Computed values

RhZrTe2 in P21/c / r²SCAN+rVV10 / minimum Rh–Te interatomic distance: 2.65 Å / minimum Rh–Zr interatomic distance: 2.80 Å
Cs3Sb2I6Br3 in P-3m1 / r²SCAN+rVV10 / minimum Sb–I interatomic distance: 2.87 Å / minimum Sb–Br interatomic distance: 2.96 Å / minimum Cs–Br interatomic distance: 3.95 Å / minimum Cs–I interatomic distance: 4.09 Å